DFT results

PBEsol predicts that Mg$_3$MnSe$_2$Te$_2$ (R3m) (remark: not the ground state) has a lowest zone-centre optic mode frequency (negative when imaginary) of 27.58 1/cm.
PBEsol predicts that SrYAu$_2$Ga$_2$ (P$\bar{3}$m1) has a lowest zone-centre optic mode frequency (negative when imaginary) of 68.12 1/cm.
Stillinger-Weber (force field) gives CdZn$_3$TeSe$_3$ (Pm) a lowest zone-centre optic mode frequency (negative when imaginary) of 73.44 1/cm.
r2SCAN predicts that Ru$_3$Zn (P$\bar{6}$m2) (under biaxial strain of +2% in the (10$\bar{1}$0) plane) has a lowest zone-centre optic mode frequency (negative when imaginary) of 85.17 1/cm.